B2GP-PLYP-D3(BJ)//ωB97X-D3(BJ) predicts that the gas-phase DEA pathway of ReO3(NH2) with ReO3⁻ as the ionic fragment and NH2 as the neutral fragment (remark: not checked against measurements) has a 0 K thermochemical threshold energy of 0.73 eV.